Computed values

We ran r²SCAN on YRhC<sub>2</sub> in Amm2 (remark: metallic, and in good metals electrons carry most of the heat) and found that its electronic thermal conductivity LσT at room temperature (Wiedemann–Franz) is 15 W/m-K, its Pugh ratio (K/G) is 2.14, its speed of longitudinal sound waves is 6.26 km/s, its v<sub>t</sub> is 3.36 km/s, its average speed of sound is 3.75 km/s, its Debye temperature is 471 K and its lower limit of lattice thermal conductivity is 1.3 W/m-K.
We ran r²SCAN on CuAg<sub>8</sub>In<sub>2</sub> in C2/m and found that its electron occupation of the 5p subshell per indium atom is 2.5 and its band center ε_5p − E<sub>F</sub> of occupied In states is -3.46 eV.
We ran r²SCAN on MnAu<sub>6</sub>In in P4/mmm and found that its Mn 3d projected DOS at the Fermi level (states/eV per Mn atom) is 0.32, its Au 5d projected DOS at the Fermi level (states/eV per Au atom) is 0.10, its In 5s projected DOS at the Fermi level (states/eV per In atom) is 0.12 and its In 5p projected DOS at the Fermi level (states/eV per In atom) is 0.54.
We ran r²SCAN on Ti<sub>5</sub>Cr in Cmmm and found that its mean Bader basin volume V<sub>Bader</sub> of Ti is 16.0 Å³ and its mean Bader basin volume V<sub>Bader</sub> of Cr is 22.1 Å³.
When portlandite (calcium dihydroxide) is calculated with r²SCAN+rVV10, the average electron effective mass is 0.50 m₀.
We ran r²SCAN+U+rVV10 on tripotassium hexachloromolybdate in P2<sub>1</sub>/c and found that its electron DOS mass m<sub>de</sub> is 4.6 m₀, its 300 K effective density of conduction-band states N<sub>C</sub> is 2.5e+20 per cm³, its CB1–CB2 separation within the CBM spin channel is 0.06 eV, its hole effective mass is 14 m₀, its hole density-of-states effective mass is 7.5 m₀ and its VB effective density of states at room temperature is 5.2e+20 per cm³.
We ran r²SCAN on Hf<sub>2</sub>ZrCu<sub>6</sub> in P6/mmm and found that its ω<sub>p</sub> is 4.35 eV, its square root of the mean-square Fermi velocity is 5.31 ×10⁵ m/s, its product of resistivity and mean free path is 14.6 ×10⁻¹⁶ Ω m², its minimum plasma energy ħω_p is 4.20 eV, its highest plasma frequency ω<sub>p</sub> in any direction is 4.63 eV and its figure of merit ρλ along the optimal transport axis is 12.4 ×10⁻¹⁶ Ω m².
When CaAg<sub>2</sub>Sn<sub>2</sub> in I4/mmm is calculated with r²SCAN, the calculated bandgap is 0.00 eV.